DFT results

We ran HISS+SOC on monoclinic As4Ga4InN (space group Cm, monoclinic) and found that its CBM effective mass is 0.07 m0. We ran r2SCAN+D3(BJ)-ATM on a two-dimensional crystal of triclinic Br2S2Zr (space group P-1, triclinic) (4L) and found that its CBM effective mass is 3.34 m0. We ran hybrid DFT (HSE06) on monoclinic Hf3N4Se2Ti (space group Cm, monoclinic) and found that its CBM effective mass is 0.47 m0. We ran r2SCAN-L on monoclinic beryllium zinc mercury telluride BeZn2Hg2Te5 (space group Pm, monoclinic) and found that its CBM effective mass is 0.07 m0. When monoclinic cadmium mercury zinc selenide CdHgZnSe3 (space group Cm, monoclinic) is calculated with r2SCAN+SOC, the CBM effective mass is 0.06 m0. When a two-dimensional crystal of orthorhombic Bi2Te3 (bismuth(III) telluride) (space group Pnma, orthorhombic) (2L) is calculated with r2SCAN+D3(BJ) (remark: doubtful), the CBM effective mass is 0.14 m0. We ran DFT (PBEsol) on Ba6Mg6AsP5H6 (space group P31m) and found that its CBM effective mass is 0.30 m0. When Ag2InGaS4 (space group C2/m) is calculated with DFT (r2SCAN), the CBM effective mass is 0.19 m0. When trigonal KLi2AcBi2 intermetallic (space group P-3m1, trigonal) is calculated with DFT (PBEsol), the CBM effective mass is 0.60 m0. We ran DFT (r2SCAN) on monoclinic magnesium vanadium oxide Mg5VO6 (space group C2/m, monoclinic) and found that its CBM effective mass is 0.36 m0. We ran revTPSS on cubic Co4GeNb4Si3 (space group P-43m, cubic) and found that its CBM effective mass is 0.23 m0. We ran SCAN on KAlSeS (space group C2) and found that its CBM effective mass is 0.31 m0. When orthorhombic ZnV2O6 (zinc metavanadate) (space group Amm2, orthorhombic) is calculated with DFT (PBEsol), the CBM effective mass is 1.55 m0. When LaAuO (space group R-3m) is calculated with SCAN+rVV10, the CBM effective mass is 0.60 m0. When CdHg3Mg4S2Se6 (space group Cm) is calculated with DFT (r2SCAN), the CBM effective mass is 0.11 m0. We ran mBEEF on monoclinic Lu2Ge2O7 (lutetium digermanate) (space group C2/m, monoclinic) and found that its CBM effective mass is 0.42 m0. When triclinic rubidium mercury tin sulfide Rb2Hg3Sn2S8 (space group P-1, triclinic) is calculated with HISS+SOC, the CBM effective mass is 0.34 m0. We ran DFT (r2SCAN) on ZnGa2Po3Te (space group Cm) (remark: doubtful: the gap is so narrow that the bands may be inverted) and found that its CBM effective mass is 0.04 m0. When monoclinic PtSSe3Zr (space group Pm, monoclinic) is calculated with HSE06+D3, the CBM effective mass is 0.45 m0. When monoclinic AsITe (space group P21/m, monoclinic) is calculated with rMS-RPBEl, the CBM effective mass is 0.26 m0. When monoclinic tin platinum sulfide Sn2PtS6 (space group C2/m, monoclinic) is calculated with GAM (remark: doubtful), the CBM effective mass is 0.52 m0. When La2SeSO2 (space group Cmc21) is calculated with DFT (r2SCAN), the CBM effective mass is 0.51 m0. We ran SCAN+rVV10 on Ag2InBSe4 (space group I-4) and found that its CBM effective mass is 0.11 m0. When monoclinic BrCd2Cl3F2K2 (space group Pm, monoclinic) is calculated with DFT (PBEsol), the CBM effective mass is 0.47 m0.